compound & space group & system & functional & remark & isotropic HFCC of ²⁹Si [MHz] & ²⁹Si dipolar hyperfine coupling T (A∥ = a$_{iso}$ + 2T) [MHz] \\
\hline
diamond cubic Si & Fd-3m & Au on Si's site next to S on Si's site, charge 0, spin 1/2, about Cs symmetry, nucleus: Si with 3 Si at 2.32 to 2.34 Å and 1 Au at 2.35 Å, 2.35 Å from the atom with the most spin & hybrid DFT (HSE06) & the isotropic part lacks core polarization & 23.3 & 0.66 \\